Simulation summary

Compound; Space group; Method; Remark; E_mix (ref. Ca2IrO4 and Mn2IrO4, both Cmmm) [meV/atom]
CaMnIrO4; P2/m; PBEsol; doubtful: the cell and its end members may not have kept one structure; -40.55